Computed values

compound; system; functional; remark; result
Sn-for-Mo substitution at the (112)[1-10] symmetric tilt grain boundary in MoSi₂ with the C11b structure; one segregated atom for every 0.82 nm² of boundary; DFT-PBEsol; not checked against measurements; impurity segregation energy at the most favourable site with respect to a substitutional lattice site in bulk MoSi₂ (negative = exothermic) -2.14 eV
Mn replacing Si at the coincidence heterointerface of the tetragonal polymorph of MoSi₂, (110) face, and the Ta-terminated (0001) face of WC-prototype TaN; solute replacing the most open Si atom, one per 0.71 nm², 4:9 surface-cell coincidence, 0.1° rotation, strain on TaN 2.8% and 2.5%; DFT-r2SCAN; "not checked against measurements; an idealized interface, with no sites tried inside the TaN"; bulk-to-segregation-site energy difference for the solute, substitutional in bulk MoSi₂ as reference (negative = exothermic segregation) -0.84 eV
phosphorus substituted on an Mo site at the coincidence interface of tetragonal MoSi₂(110) with O-terminated low (α) quartz SiO₂(0001); A = 1.59 nm² per solute, coincidence lattice of 9:7 surface meshes, azimuthal rotation 19°, SiO₂ strained by 4.4% and 4%; RPBE; "not checked against measurements; an idealized interface, with no sites tried inside the SiO2; the partner has distorted"; impurity segregation energy at the most favourable site with respect to a substitutional lattice site in bulk MoSi₂ (negative = exothermic) -6.05 eV
Al in place of Si at the coincidence heterointerface of tetragonal MoSi₂(110) and Si-terminated zinc-blende (3C) SiC(111); A = 0.71 nm² per solute, coincidence lattice of 4:9 surface meshes, azimuthal rotation 0.1°, SiC strained by -2% and -2.3%; RPBE; "not checked against measurements; an idealized interface, with no sites tried inside the SiC"; impurity segregation energy at the most favourable site with respect to a substitutional lattice site in bulk MoSi₂ (negative = exothermic) -0.05 eV